Calculated properties

We ran r2SCAN meta-GGA on Zr5GaSn3 (P63/mcm) and found that its phonon cutoff frequency is 248 1/cm, its mean vibrational frequency is 151 1/cm, its ΘD from the first moment of the phonon DOS is 289 K, its largest gap in the vibrational density of states (VDOS) is 0 1/cm, its E_ZPE is 28.0 meV/atom and its specific heat at constant volume at 298 K is 0.243 J/(g K).
We ran r²SCAN+U on Fe2Sc2O7 (Fd-3m, no. 227) (remark: may be too low, without LO-TO splitting) and found that its phonon cutoff frequency is 684 1/cm.
When SbO2 (Pna21, no. 33) is calculated with r2SCAN meta-GGA, the phonon cutoff frequency is 819 1/cm, the highest LO phonon frequency at Γ is 814 1/cm, the mean vibrational frequency is 362 1/cm, the ΘD from the first moment of the phonon DOS is 695 K, the largest gap in the vibrational density of states (VDOS) is 17 1/cm and the E_ZPE is 67.3 meV/atom.
We ran r²SCAN+U on CoSnF6 (R-3, no. 148) and found that its phonon cutoff frequency is 638 1/cm, its highest LO phonon frequency at Γ is 634 1/cm, its mean vibrational frequency is 284 1/cm, its ΘD from the first moment of the phonon DOS is 546 K, its largest gap in the vibrational density of states (VDOS) is 92 1/cm and its E_ZPE is 52.9 meV/atom.
When CaCuO2 (Cmmm, no. 65) is calculated with r2SCAN meta-GGA (remark: has imaginary modes; may be too low, without LO-TO splitting), the phonon cutoff frequency is 580 1/cm.
When BaZrSi2O7 (P21/c, no. 14) is calculated with r2SCAN meta-GGA, the phonon cutoff frequency is 1096 1/cm, the highest LO phonon frequency at Γ is 1096 1/cm, the mean vibrational frequency is 444 1/cm, the ΘD from the first moment of the phonon DOS is 851 K, the largest gap in the vibrational density of states (VDOS) is 133 1/cm and the E_ZPE is 82.5 meV/atom.
When Ga2SeS2 (I41md, no. 109) is calculated with r²SCAN+rVV10, the phonon cutoff frequency is 402 1/cm, the mean vibrational frequency is 209 1/cm, the ΘD from the first moment of the phonon DOS is 402 K, the largest gap in the vibrational density of states (VDOS) is 13 1/cm, the E_ZPE is 38.9 meV/atom and the specific heat at constant volume at 298 K is 0.398 J/(g K).
When WAl4 (Cm, no. 8) is calculated with r2SCAN meta-GGA, the phonon cutoff frequency is 443 1/cm, the mean vibrational frequency is 246 1/cm, the ΘD from the first moment of the phonon DOS is 473 K, the largest gap in the vibrational density of states (VDOS) is 8 1/cm, the E_ZPE is 45.8 meV/atom and the specific heat at constant volume at 298 K is 0.376 J/(g K).
We ran r²SCAN+rVV10 on Ba2SnSb2 (Cmc21) (remark: may be too low, without LO-TO splitting) and found that its phonon cutoff frequency is 166 1/cm.
When KCrSnS4 (Pm, no. 6) is calculated with r2SCAN meta-GGA, the phonon cutoff frequency is 365 1/cm, the mean vibrational frequency is 209 1/cm, the ΘD from the first moment of the phonon DOS is 401 K, the largest gap in the vibrational density of states (VDOS) is 0 1/cm, the E_ZPE is 38.9 meV/atom and the specific heat at constant volume at 298 K is 0.469 J/(g K).
When TaVO5 (P4/n, no. 85) is calculated with r2SCAN meta-GGA, the phonon cutoff frequency is 1040 1/cm, the highest LO phonon frequency at Γ is 1028 1/cm, the mean vibrational frequency is 396 1/cm, the ΘD from the first moment of the phonon DOS is 760 K, the largest gap in the vibrational density of states (VDOS) is 172 1/cm and the E_ZPE is 73.7 meV/atom.
When Sn5Se4 (P21/c, no. 14) is calculated with r²SCAN+rVV10, the phonon cutoff frequency is 207 1/cm, the highest LO phonon frequency at Γ is 207 1/cm, the mean vibrational frequency is 107 1/cm, the ΘD from the first moment of the phonon DOS is 205 K, the largest gap in the vibrational density of states (VDOS) is 12 1/cm and the E_ZPE is 19.9 meV/atom.
We ran r²SCAN+rVV10 on OsF6 (Pnma) (remark: may be too low, without LO-TO splitting) and found that its phonon cutoff frequency is 746 1/cm.
When L12 Zr3Al is calculated with r2SCAN meta-GGA, the phonon cutoff frequency is 262 1/cm, the mean vibrational frequency is 169 1/cm, the ΘD from the first moment of the phonon DOS is 325 K, the largest gap in the vibrational density of states (VDOS) is 34 1/cm, the E_ZPE is 31.5 meV/atom and the specific heat at constant volume at 298 K is 0.312 J/(g K).
When AcCl3 (P63/m, no. 176) is calculated with r²SCAN+rVV10, the phonon cutoff frequency is 247 1/cm, the mean vibrational frequency is 148 1/cm, the ΘD from the first moment of the phonon DOS is 285 K, the largest gap in the vibrational density of states (VDOS) is 19 1/cm, the E_ZPE is 27.6 meV/atom and the specific heat at constant volume at 298 K is 0.285 J/(g K).
When YMnF5 (C2/c, no. 15) is calculated with r²SCAN+U, the phonon cutoff frequency is 607 1/cm, the highest LO phonon frequency at Γ is 607 1/cm, the mean vibrational frequency is 241 1/cm, the ΘD from the first moment of the phonon DOS is 462 K, the largest gap in the vibrational density of states (VDOS) is 0 1/cm and the E_ZPE is 44.8 meV/atom.
We ran r²SCAN+rVV10 on In2Sn2Se5 (C2/m, no. 12) (remark: may be too low, without LO-TO splitting) and found that its phonon cutoff frequency is 245 1/cm.
We ran r²SCAN+rVV10 on Mn2TiTe6 (C2/m, no. 12) and found that its phonon cutoff frequency is 252 1/cm, its mean vibrational frequency is 123 1/cm, its ΘD from the first moment of the phonon DOS is 235 K, its largest gap in the vibrational density of states (VDOS) is 0 1/cm, its E_ZPE is 22.8 meV/atom and its specific heat at constant volume at 298 K is 0.234 J/(g K).
When Ag2BeSnTe4 (I-42m, no. 121) is calculated with r²SCAN+rVV10 (remark: may be too low, without LO-TO splitting), the phonon cutoff frequency is 456 1/cm.
We ran r²SCAN+U on Bi2NiO6 (Pnnm, no. 58) (remark: may be too low, without LO-TO splitting) and found that its phonon cutoff frequency is 620 1/cm.
We ran r2SCAN meta-GGA on ScSnTaO6 (P42nm, no. 102) and found that its phonon cutoff frequency is 823 1/cm, its mean vibrational frequency is 375 1/cm, its ΘD from the first moment of the phonon DOS is 719 K, its largest gap in the vibrational density of states (VDOS) is 24 1/cm, its E_ZPE is 69.7 meV/atom and its specific heat at constant volume at 298 K is 0.382 J/(g K).
When Zn2Ni3O8 (P63mc) is calculated with r²SCAN+U, the phonon cutoff frequency is 742 1/cm, the mean vibrational frequency is 420 1/cm, the ΘD from the first moment of the phonon DOS is 807 K, the largest gap in the vibrational density of states (VDOS) is 11 1/cm, the E_ZPE is 78.2 meV/atom and the specific heat at constant volume at 298 K is 0.524 J/(g K).
When CsCdAsO4 (P21/m, no. 11) is calculated with r2SCAN meta-GGA, the phonon cutoff frequency is 872 1/cm, the highest LO phonon frequency at Γ is 872 1/cm, the mean vibrational frequency is 311 1/cm, the ΘD from the first moment of the phonon DOS is 596 K, the largest gap in the vibrational density of states (VDOS) is 239 1/cm and the E_ZPE is 57.8 meV/atom.
We ran r2SCAN meta-GGA on CaCu5-type YCu5 (P6/mmm, no. 191) and found that its phonon cutoff frequency is 292 1/cm, its mean vibrational frequency is 156 1/cm, its ΘD from the first moment of the phonon DOS is 299 K, its largest gap in the vibrational density of states (VDOS) is 0 1/cm, its E_ZPE is 28.9 meV/atom and its specific heat at constant volume at 298 K is 0.349 J/(g K).
We ran r2SCAN meta-GGA on YCuS2 (Pnma, no. 62) and found that its phonon cutoff frequency is 374 1/cm, its highest LO phonon frequency at Γ is 374 1/cm, its mean vibrational frequency is 183 1/cm, its ΘD from the first moment of the phonon DOS is 351 K, its largest gap in the vibrational density of states (VDOS) is 12 1/cm and its E_ZPE is 34.0 meV/atom.
When SrCaZnSbP (Cmc21) is calculated with r²SCAN+rVV10, the phonon cutoff frequency is 341 1/cm, the highest LO phonon frequency at Γ is 341 1/cm, the mean vibrational frequency is 149 1/cm, the ΘD from the first moment of the phonon DOS is 285 K, the largest gap in the vibrational density of states (VDOS) is 40 1/cm and the E_ZPE is 27.6 meV/atom.
We ran r²SCAN+rVV10 on K2CuVS4 (Fddd, no. 70) and found that its phonon cutoff frequency is 503 1/cm, its highest LO phonon frequency at Γ is 503 1/cm, its mean vibrational frequency is 203 1/cm, its ΘD from the first moment of the phonon DOS is 389 K, its largest gap in the vibrational density of states (VDOS) is 103 1/cm and its E_ZPE is 37.7 meV/atom.
When Mg2TaN3 (C2/c, no. 15) is calculated with r2SCAN meta-GGA, the phonon cutoff frequency is 854 1/cm, the highest LO phonon frequency at Γ is 854 1/cm, the mean vibrational frequency is 409 1/cm, the ΘD from the first moment of the phonon DOS is 786 K, the largest gap in the vibrational density of states (VDOS) is 24 1/cm and the E_ZPE is 76.2 meV/atom.
When In5S5Br (Pmn21, no. 31) is calculated with r2SCAN meta-GGA, the phonon cutoff frequency is 332 1/cm, the highest LO phonon frequency at Γ is 332 1/cm, the mean vibrational frequency is 159 1/cm, the ΘD from the first moment of the phonon DOS is 304 K, the largest gap in the vibrational density of states (VDOS) is 15 1/cm and the E_ZPE is 29.5 meV/atom.
We ran r²SCAN+U on Mg4W2O9 (C2/c, no. 15) and found that its phonon cutoff frequency is 854 1/cm, its highest LO phonon frequency at Γ is 851 1/cm, its mean vibrational frequency is 385 1/cm, its ΘD from the first moment of the phonon DOS is 739 K, its largest gap in the vibrational density of states (VDOS) is 12 1/cm and its E_ZPE is 71.7 meV/atom.
We ran r2SCAN meta-GGA on Sr2Bi2O7 (Imma) and found that its phonon cutoff frequency is 688 1/cm, its mean vibrational frequency is 293 1/cm, its ΘD from the first moment of the phonon DOS is 563 K, its largest gap in the vibrational density of states (VDOS) is 49 1/cm, its E_ZPE is 54.6 meV/atom and its specific heat at constant volume at 298 K is 0.320 J/(g K).
We ran r2SCAN meta-GGA on Nd2O2S (P-3m1) and found that its phonon cutoff frequency is 534 1/cm, its highest LO phonon frequency at Γ is 533 1/cm, its mean vibrational frequency is 258 1/cm, its ΘD from the first moment of the phonon DOS is 495 K, its largest gap in the vibrational density of states (VDOS) is 0 1/cm and its E_ZPE is 48.0 meV/atom.